{"formula": "ZnHg2Cd2Se5", "sg": "R3m, rhombohedral", "case": "biaxially strained by +2.4% in the (10-10) plane", "xc": "r2SCAN0", "elastic strain energy [meV/atom]": 7.983, "mean biaxial stress (tension positive) [GPa]": 1.960}
{"formula": "Al4In2P3Sb3", "sg": "P3m1, trigonal", "case": "biaxially strained by -2% in the (11-20) plane", "xc": "BEEF-vdW", "elastic strain energy [meV/atom]": 7.733, "mean biaxial stress (tension positive) [GPa]": -2.300}
{"formula": "In4Al2PSb5", "sg": "P3m1", "case": "+1.5% biaxial strain in the (0001) plane", "xc": "PBEsol", "elastic strain energy [meV/atom]": 4.258, "mean biaxial stress (tension positive) [GPa]": 1.430}
{"formula": "SnGeO4", "sg": "I-4m2, tetragonal", "case": "biaxially strained by +2% in the (001) plane", "xc": "PET-OMAD-S (machine-learned potential)", "elastic strain energy [meV/atom]": 6.930, "mean biaxial stress (tension positive) [GPa]": 4.459}
{"formula": "NbZrAs", "sg": "I4/mmm, tetragonal", "case": "biaxially strained by -0.8% in the (001) plane", "xc": "TM", "remark": "doubtful", "elastic strain energy [meV/atom]": 2.569}
{"formula": "AlGa3As2Sb2", "sg": "P3m1, trigonal", "case": "biaxially strained by -2% in the (11-20) plane", "xc": "PET-MAD-S 1.6 (machine-learned potential)", "elastic strain energy [meV/atom]": 8.268, "mean biaxial stress (tension positive) [GPa]": -2.618}
{"formula": "CuYBaSe3", "sg": "Cmcm, orthorhombic", "case": "biaxially strained by -2% in the (001) plane", "xc": "PBEsol", "elastic strain energy [meV/atom]": 7.486, "mean biaxial stress (tension positive) [GPa]": -2.510}
{"formula": "kawazulite (Bi2Te2Se)", "case": "+3% uniaxial strain parallel to [1-100]", "xc": "LDA", "elastic strain energy [meV/atom]": 4.983, "uniaxial stress (+ tensile, − compressive) [GPa]": 1.728}
{"formula": "beta-lead monoxide", "sg": "Pbcm, orthorhombic", "case": "biaxially strained by +1% in the (100) plane", "xc": "LDA", "elastic strain energy [meV/atom]": 1.258, "mean biaxial stress (tension positive) [GPa]": 1.079}
{"formula": "3R-MoSSe", "sg": "R3m, rhombohedral", "case": "biaxially strained by +0.75% in the (0001) plane", "xc": "rev-vdW-DF2", "elastic strain energy [meV/atom]": 1.471, "mean biaxial stress (tension positive) [GPa]": 1.744}
{"formula": "orthorhombic lanthanum scandate", "case": "+1.6% biaxial strain in (001), no Poisson relaxation", "xc": "r2SCAN+SOC", "elastic strain energy [meV/atom]": 7.555, "mean biaxial stress (tension positive) [GPa]": 5.479}
{"formula": "SnCdSb2", "sg": "I-42d, tetragonal", "case": "+2.4% biaxial strain in (100), no Poisson relaxation", "xc": "HSE06", "elastic strain energy [meV/atom]": 10.74, "mean biaxial stress (tension positive) [GPa]": 1.869}
{"formula": "B4P3N", "sg": "Imm2, orthorhombic", "case": "+3% biaxial strain in (010), no Poisson relaxation", "xc": "r2SCAN+rVV10", "elastic strain energy [meV/atom]": 45.69, "mean biaxial stress (tension positive) [GPa]": 15.47}
{"formula": "Ga4AlPAs4", "sg": "R3m", "case": "-2.25% biaxial strain in the (0001) plane, other dimensions held", "xc": "PBEsol", "elastic strain energy [meV/atom]": 13.54, "mean biaxial stress (tension positive) [GPa]": -4.571}
{"formula": "thorium nitride bromide", "sg": "P4/nmm, tetragonal", "case": "biaxially strained by -1% in the (001) plane", "xc": "r2SCAN+D3(BJ)", "elastic strain energy [meV/atom]": 1.829, "mean biaxial stress (tension positive) [GPa]": -1.355}
{"formula": "CaMg2Bi2", "sg": "P-3m1", "case": "-1.5% biaxial strain in the (0001) plane", "xc": "LDA", "elastic strain energy [meV/atom]": 4.019, "mean biaxial stress (tension positive) [GPa]": -1.538}
{"formula": "Al2In5As4P3", "sg": "R3m, rhombohedral", "case": "strained +2.25% in shear between [1-100] and [0001]", "xc": "PBEsol", "elastic strain energy [meV/atom]": 1.121, "shear stress [GPa]": 0.632}
{"formula": "D019 Co3W", "sg": "P63/mmc, hexagonal", "case": "biaxially strained by +3% in the (10-10) plane", "xc": "EAM (force field)", "elastic strain energy [meV/atom]": -61.52, "mean biaxial stress (tension positive) [GPa]": -0.596}
{"formula": "half-Heusler BiCoZr", "case": "+1% uniaxial strain parallel to [110]", "xc": "LDA", "elastic strain energy [meV/atom]": 0.990, "uniaxial stress (+ tensile, − compressive) [GPa]": 1.673}
{"formula": "InSc2YN4", "sg": "I4/mmm, tetragonal", "case": "+2% uniaxial strain parallel to [110]", "xc": "r2SCAN", "elastic strain energy [meV/atom]": 4.542, "uniaxial stress (+ tensile, − compressive) [GPa]": 5.879}
{"formula": "delafossite copper gallium oxide", "sg": "R-3m, rhombohedral", "case": "biaxially strained by -0.5% in the (10-10) plane", "xc": "LDA", "elastic strain energy [meV/atom]": 0.780, "mean biaxial stress (tension positive) [GPa]": -2.276}
{"formula": "InSnRbBr4Cl2", "sg": "C2, monoclinic", "case": "biaxially strained by -2.4% in the (001) plane", "xc": "r2SCAN", "elastic strain energy [meV/atom]": 3.262, "mean biaxial stress (tension positive) [GPa]": -0.572}
{"formula": "AgAcPH", "sg": "P4/nmm", "case": "+2.4% shear strain between [100] and [001]", "xc": "SevenNet-0 (machine-learned potential)", "elastic strain energy [meV/atom]": 1.459, "shear stress [GPa]": 1.038}
{"formula": "RbGeSbBr6", "sg": "P312, trigonal", "case": "+2% uniaxial deformation along [0001], cell otherwise fixed", "xc": "MS-B86bl", "elastic strain energy [meV/atom]": 0.313, "uniaxial stress (+ tensile, − compressive) [GPa]": 0.145}
{"formula": "GeSi3", "sg": "I-42d, tetragonal", "case": "-3% uniaxial strain parallel to [100]", "xc": "r2SCAN", "elastic strain energy [meV/atom]": 7.375, "uniaxial stress (+ tensile, − compressive) [GPa]": -3.710}
{"formula": "zinc-blende SiGe", "case": "+0.75% uniaxial strain parallel to [110]", "xc": "mBEEF", "elastic strain energy [meV/atom]": 0.401, "uniaxial stress (+ tensile, − compressive) [GPa]": 0.952}
{"formula": "Ga4Te3Se", "sg": "P3m1", "case": "+2.25% shear strain between [0001] and [11-20]", "xc": "LDA", "elastic strain energy [meV/atom]": 0.436, "shear stress [GPa]": 0.219}
{"formula": "Ag5Hf", "sg": "P4/mmm, tetragonal", "case": "biaxially strained by +1% in the (001) plane", "xc": "MACE-MPA-0 (machine-learned potential)", "elastic strain energy [meV/atom]": 0.171, "mean biaxial stress (tension positive) [GPa]": 0.128}
{"formula": "InIrZrMg", "sg": "F-43m, cubic", "case": "biaxially strained by +3% in the (001) plane", "xc": "PBEsol", "elastic strain energy [meV/atom]": 10.49, "mean biaxial stress (tension positive) [GPa]": 3.454}
{"formula": "Zn4MgSe5", "sg": "I-4m2, tetragonal", "case": "biaxially strained by -3% in the (001) plane", "xc": "PET-MAD-S 1.6 (machine-learned potential)", "elastic strain energy [meV/atom]": 10.39, "mean biaxial stress (tension positive) [GPa]": -2.443}
{"formula": "GaHg2AgTe4", "sg": "I-42m, tetragonal", "case": "+2.4% biaxial strain in (001), no Poisson relaxation", "xc": "PET-OMAD-S+D3(BJ) (machine-learned potential)", "elastic strain energy [meV/atom]": 10.81, "mean biaxial stress (tension positive) [GPa]": 2.215}
{"formula": "ScBaGeF", "sg": "P4/nmm, tetragonal", "case": "biaxially strained by +1% in the (110) plane", "xc": "BEEF-vdW", "elastic strain energy [meV/atom]": 1.011, "mean biaxial stress (tension positive) [GPa]": 0.721}